crystal & symmetry & system & functional & remark & net spin moment [μ_B/atom] \\
\hline
AgCo2BO4 & I-42m & - & PBEsol+SOC & not the ground state & 0.75 \\
Rh$_5$Co & P4/mmm & pressure: 6 GPa & vdW-DF2 & - & 0.00 \\